Cu2Al3 (P-3m1), on the lattice of Pt2Al3 by r²SCAN -> density of states within about 0.2 eV of the Fermi energy 0.281 states/eV per atom
Cr2Mn3Al (P4/mmm), +3% biaxial strain in the (001) plane, other dimensions held by HSE06 -> density of states within about 0.2 eV of the Fermi energy 0.195 states/eV per atom, strain energy E$_s$ 39.21 meV/atom, half-trace of the in-plane stress tensor (compression negative) 17.68 GPa